Within r2SCAN+U+rVV10, C₂H₇MnO₈P (#14) is found to have a 11 component of the elastic stiffness tensor in Voigt notation of 66.7 GPa, a 12 component of the elastic stiffness tensor in Voigt notation of 23.5 GPa, a 13 component of the elastic stiffness tensor in Voigt notation of 27.1 GPa, a 22 component of the elastic stiffness tensor in Voigt notation of 95.7 GPa, a 23 component of the elastic stiffness tensor in Voigt notation of 41.8 GPa and a 33 component of the elastic stiffness tensor in Voigt notation of 79.9 GPa.

Within r2SCAN+rVV10, HfP₂S₇ (#70) is found to have a 11 component of the elastic stiffness tensor in Voigt notation of 23.5 GPa, a 12 component of the elastic stiffness tensor in Voigt notation of 13.6 GPa, a 13 component of the elastic stiffness tensor in Voigt notation of 4.8 GPa, a 22 component of the elastic stiffness tensor in Voigt notation of 39.8 GPa, a 23 component of the elastic stiffness tensor in Voigt notation of 7.9 GPa and a 33 component of the elastic stiffness tensor in Voigt notation of 76.8 GPa.

Within r2SCAN meta-GGA, K₃EuV₂O₈ (#11) is found to have a 11 component of the elastic stiffness tensor in Voigt notation of 83.0 GPa, a 12 component of the elastic stiffness tensor in Voigt notation of 17.6 GPa, a 13 component of the elastic stiffness tensor in Voigt notation of 26.1 GPa, a 22 component of the elastic stiffness tensor in Voigt notation of 89.4 GPa, a 23 component of the elastic stiffness tensor in Voigt notation of 26.9 GPa and a 33 component of the elastic stiffness tensor in Voigt notation of 116 GPa.

Cu₃Ni₃S₈ (#166) was studied in r2SCAN meta-GGA, where its 11 component of the elastic stiffness tensor in Voigt notation equals 167 GPa, its 12 component of the elastic stiffness tensor in Voigt notation equals 83.8 GPa, its 13 component of the elastic stiffness tensor in Voigt notation equals 74.1 GPa, its 33 component of the elastic stiffness tensor in Voigt notation equals 165 GPa, its 44 component of the elastic stiffness tensor in Voigt notation equals 27.2 GPa and its 14 component of the elastic stiffness tensor in Voigt notation equals 8.3 GPa.

Within r2SCAN meta-GGA, CaBi₂InO₆ (#146) is found to have a 11 component of the elastic stiffness tensor in Voigt notation of 188 GPa, a 12 component of the elastic stiffness tensor in Voigt notation of 120 GPa, a 13 component of the elastic stiffness tensor in Voigt notation of 81.9 GPa, a 33 component of the elastic stiffness tensor in Voigt notation of 131 GPa, a 44 component of the elastic stiffness tensor in Voigt notation of 47.5 GPa and a 14 component of the elastic stiffness tensor in Voigt notation of -3.7 GPa.

Within r2SCAN meta-GGA, Nb₅Ga (#65) is found to have a 11 component of the elastic stiffness tensor in Voigt notation of 226 GPa, a 12 component of the elastic stiffness tensor in Voigt notation of 143 GPa, a 13 component of the elastic stiffness tensor in Voigt notation of 139 GPa, a 22 component of the elastic stiffness tensor in Voigt notation of 237 GPa, a 23 component of the elastic stiffness tensor in Voigt notation of 138 GPa and a 33 component of the elastic stiffness tensor in Voigt notation of 237 GPa.

Within r2SCAN+U, Fe₄As₅O₁₃ (#2) is found to have a 24 component of the elastic stiffness tensor in Voigt notation of 0.8 GPa, a 25 component of the elastic stiffness tensor in Voigt notation of 0.3 GPa, a 26 component of the elastic stiffness tensor in Voigt notation of 16.1 GPa, a 34 component of the elastic stiffness tensor in Voigt notation of 4.3 GPa, a 35 component of the elastic stiffness tensor in Voigt notation of -13.9 GPa and a 36 component of the elastic stiffness tensor in Voigt notation of -0.9 GPa.

TbIr4B4 (P42/n) was studied in r2SCAN meta-GGA, where its 16 component of the elastic stiffness tensor in Voigt notation equals 40.9 GPa.

UOCl₂ (#55) was studied in r2SCAN+U, where its 11 component of the elastic stiffness tensor in Voigt notation equals 44.7 GPa, its 12 component of the elastic stiffness tensor in Voigt notation equals 14.3 GPa, its 13 component of the elastic stiffness tensor in Voigt notation equals 21.7 GPa, its 22 component of the elastic stiffness tensor in Voigt notation equals 54.8 GPa, its 23 component of the elastic stiffness tensor in Voigt notation equals 15.5 GPa and its 33 component of the elastic stiffness tensor in Voigt notation equals 121 GPa.

Within r2SCAN meta-GGA, MgPd₆In₈ (#148) is found to have a 15 component of the elastic stiffness tensor in Voigt notation of -2.0 GPa.

Within r2SCAN meta-GGA, Zr₄BiSbAs₂ (#187) is found to have a 11 component of the elastic stiffness tensor in Voigt notation of 162 GPa, a 12 component of the elastic stiffness tensor in Voigt notation of 73.5 GPa, a 13 component of the elastic stiffness tensor in Voigt notation of 85.6 GPa, a 33 component of the elastic stiffness tensor in Voigt notation of 179 GPa and a 44 component of the elastic stiffness tensor in Voigt notation of 102 GPa.

La₄PdSn₈ (#25) was studied in r2SCAN meta-GGA, where its 44 component of the elastic stiffness tensor in Voigt notation equals 36.4 GPa, its 55 component of the elastic stiffness tensor in Voigt notation equals 37.6 GPa and its 66 component of the elastic stiffness tensor in Voigt notation equals 46.7 GPa.

MgRhCuZn (#47) was studied in r2SCAN meta-GGA, where its 44 component of the elastic stiffness tensor in Voigt notation equals 82.4 GPa, its 55 component of the elastic stiffness tensor in Voigt notation equals 83.1 GPa and its 66 component of the elastic stiffness tensor in Voigt notation equals 101 GPa.

Within r2SCAN meta-GGA, Ba8PdAg2Au (P2/m) is found to have a 46 component of the elastic stiffness tensor in Voigt notation of -1.7 GPa.

BaYInO₄ (#14) was studied in r2SCAN meta-GGA, where its 11 component of the elastic stiffness tensor in Voigt notation equals 202 GPa, its 12 component of the elastic stiffness tensor in Voigt notation equals 83.9 GPa, its 13 component of the elastic stiffness tensor in Voigt notation equals 99.2 GPa, its 22 component of the elastic stiffness tensor in Voigt notation equals 224 GPa, its 23 component of the elastic stiffness tensor in Voigt notation equals 77.1 GPa and its 33 component of the elastic stiffness tensor in Voigt notation equals 187 GPa.

Within r2SCAN meta-GGA, CaLaGa₃S₇ (#4) is found to have a 44 component of the elastic stiffness tensor in Voigt notation of 29.5 GPa, a 55 component of the elastic stiffness tensor in Voigt notation of 20.3 GPa, a 66 component of the elastic stiffness tensor in Voigt notation of 13.5 GPa, a 15 component of the elastic stiffness tensor in Voigt notation of 0.6 GPa, a 25 component of the elastic stiffness tensor in Voigt notation of 3.3 GPa and a 35 component of the elastic stiffness tensor in Voigt notation of 1.0 GPa.

PtIn₄ (#123) was studied in r2SCAN meta-GGA, where its 11 component of the elastic stiffness tensor in Voigt notation equals 99.0 GPa, its 12 component of the elastic stiffness tensor in Voigt notation equals 35.5 GPa, its 13 component of the elastic stiffness tensor in Voigt notation equals 56.5 GPa, its 33 component of the elastic stiffness tensor in Voigt notation equals 129 GPa, its 44 component of the elastic stiffness tensor in Voigt notation equals 8.0 GPa and its 66 component of the elastic stiffness tensor in Voigt notation equals 30.8 GPa.

KBi(NO₃)Cl₃ (#14) was studied in r2SCAN meta-GGA, where its 44 component of the elastic stiffness tensor in Voigt notation equals 10.4 GPa, its 55 component of the elastic stiffness tensor in Voigt notation equals 6.6 GPa, its 66 component of the elastic stiffness tensor in Voigt notation equals 10.1 GPa, its 15 component of the elastic stiffness tensor in Voigt notation equals 2.9 GPa, its 25 component of the elastic stiffness tensor in Voigt notation equals -0.5 GPa and its 35 component of the elastic stiffness tensor in Voigt notation equals -0.2 GPa.

NbMn (#221) was studied in r2SCAN meta-GGA, where its 11 component of the elastic stiffness tensor in Voigt notation equals 456 GPa, its 12 component of the elastic stiffness tensor in Voigt notation equals 121 GPa and its 44 component of the elastic stiffness tensor in Voigt notation equals 77.7 GPa.

Within r2SCAN meta-GGA, Pd₂InGa₅ (#71) is found to have a 44 component of the elastic stiffness tensor in Voigt notation of 39.5 GPa, a 55 component of the elastic stiffness tensor in Voigt notation of 3.0 GPa and a 66 component of the elastic stiffness tensor in Voigt notation of 31.3 GPa.

Within r2SCAN meta-GGA, CuScS₂ (#156) is found to have a 11 component of the elastic stiffness tensor in Voigt notation of 159 GPa, a 12 component of the elastic stiffness tensor in Voigt notation of 59.9 GPa, a 13 component of the elastic stiffness tensor in Voigt notation of 55.4 GPa, a 33 component of the elastic stiffness tensor in Voigt notation of 158 GPa, a 44 component of the elastic stiffness tensor in Voigt notation of 31.2 GPa and a 14 component of the elastic stiffness tensor in Voigt notation of 7.7 GPa.

Sc₄CoPdCu₂ (#166) was studied in r2SCAN meta-GGA, where its 11 component of the elastic stiffness tensor in Voigt notation equals 161 GPa, its 12 component of the elastic stiffness tensor in Voigt notation equals 73.6 GPa, its 13 component of the elastic stiffness tensor in Voigt notation equals 67.7 GPa, its 33 component of the elastic stiffness tensor in Voigt notation equals 161 GPa, its 44 component of the elastic stiffness tensor in Voigt notation equals 40.5 GPa and its 14 component of the elastic stiffness tensor in Voigt notation equals -7.8 GPa.

Within r2SCAN meta-GGA, Zr₄CoN₂ (#63) is found to have a 44 component of the elastic stiffness tensor in Voigt notation of 98.4 GPa, a 55 component of the elastic stiffness tensor in Voigt notation of 118 GPa and a 66 component of the elastic stiffness tensor in Voigt notation of 125 GPa.

Ti₃PtAl₂N (#227) was studied in r2SCAN meta-GGA, where its 11 component of the elastic stiffness tensor in Voigt notation equals 363 GPa, its 12 component of the elastic stiffness tensor in Voigt notation equals 99.5 GPa and its 44 component of the elastic stiffness tensor in Voigt notation equals 118 GPa.